formula	space group	case	functional	result
K3Ca2MnBi3	No. 129	transition: Néel	r2SCAN linear response, mean field	Néel temperature in the mean-field approximation (linear response) 457 K
LuMn2B2	No. 139	transition: Néel	PBE linear response, mean field	Néel temperature in the mean-field approximation (linear response) 1016 K
TlFeO2	No. 167	transition: Néel	r2SCAN linear response, mean field	Néel temperature in the mean-field approximation (linear response) 1498 K
KMn4AsS3	Amm2	transition: Néel	PBE+U linear response, mean field	Néel temperature in the mean-field approximation (linear response) 1091 K
α-MnSe	-	transition: Néel	PBE linear response, mean field	Néel temperature in the mean-field approximation (linear response) 248 K
Mn2TlSbTe	No. 107	transition: Néel	r2SCAN linear response	Néel temperature in the mean-field approximation (linear response) 888 K; Weiss constant θ from linear-response Jij -1822 K; magnon band width W_mag (linear-response method) 104 meV
VPSe3	R-3	-	r2SCAN linear response, mean field	Néel temperature in the mean-field approximation (linear response) 635 K
CaTcO3	No. 221	-	r2SCAN linear response, mean field	Néel temperature in the mean-field approximation (linear response) 1233 K